Computed values

formula, space group, system, method, remark, result
CsRb, P21/m, "(010) surface, 8.4 Å film", DFT-PBEsol, -, ⟨dNN⟩ 4.899 Å; vertical distance between the film's topmost and bottommost nuclei 4.414 Å; shortest interatomic contact 4.800 Å
Ga2AlAs3, I-4m2, "(100) surface, 4.1 Å film", LAK, -, E_vac − E_CBM 3.61 eV
W3Mo2(001), C2/m, 10.0-Å-thick slab, DFT-r2SCAN, -, surface energy per unit area 3.54 J/m^2
Bi3SbSeTe5, Cm, -, PET-OMAD-S (machine-learned potential), -, lowest zone-centre optic mode frequency (negative when imaginary) 28.23 cm-1
NbMo, Cmm2, "neutral Nb monovacancy (VNb) (site 1 of 3), supercell of 24 atoms, under niobium-rich conditions", MACE-MPA-0 (machine-learned potential), -, defect formation enthalpy ΔHf 3.19 eV
sudovikovite (platinum diselenide), -, "sheet, 3 monolayers", optB88-vdW, -, E_vac − E_CBM 4.90 eV
alpha-quartz silica, -, "substitutional Sb impurity at the Si site (SbSi), doped with 16.7% antimony", PBE+D3, -, net spin magnetisation per cell 1 μB; largest atomic spin magnetic moment 0.191 μB
YMn6Si4Ge2, P6/mmm, -, PW91, -, magnetic moment 0.85 Bohr magnetons per atom
CuSi2N3(110), Cmc21, 14.2-Å-thick slab, DFT-PBEsol, -, ionization energy 4.71 eV
ScHf5(10-10), P-62m, 9.5-Å-thick slab, DFT-r2SCAN, -, calculated VBM–CBM gap 0.00 eV
Fe3CoNi2Sn6, Cmmm, -, DFT-PBE, -, density 8.186 g/cm3; ⟨dNN⟩ 2.634 Å; cell length a 5.266 Å; unit-cell edge length b 9.259 Å; c-axis length 8.788 Å; average bond length from Co to its 10 closest atoms 2.646 Å
ScAlN2, C2/m, "(010) surface, 6.0 Å film", BLYP, -, ionization energy 3.41 eV
Hf2SSe3, P-3m1, "sheet, 1 layer", r2SCAN+D3(BJ), -, cleaving energy 0.33 J/m^2
Mn3Sn, -, "(0001) film, about 8 Å thick, with Fe for the outermost Mn", vdW-DF-C09, -, calculated VBM–CBM gap 0.00 eV
AgGaO2 (silver gallium oxide), P3m1, "(11-20)-oriented surface, 6.4-Å-thick slab", MACE-MPA-0 (machine-learned potential), "doubtful: the cells may differ in a second way, such as a distortion that only some of them made, so their differences needn't come from the stated change", surface energy per unit area 0.10 J/m^2
SrCdSbF(100), P4/nmm, 8.9-Å-thick slab, DFT-PBEsol, -, ionization energy 3.08 eV